When high quartz (silicon dioxide) is calculated with DFT-PBEsol, the energy relative to the C2221 phase is 6.49 meV per atom.